- diamond cubic Si in Fd-3m, vanadium (V, which isn't a vacancy) on Si's site, charge -1, spin 1, about Td symmetry, nucleus: V with 4 Si at 2.44 to 2.45 Å, part of the defect and with the most spin: r²SCAN on HSE06 geometries (remark: not checked against measurements) ⁵¹V nuclear quadrupole coupling constant (NQCC) 0.00 MHz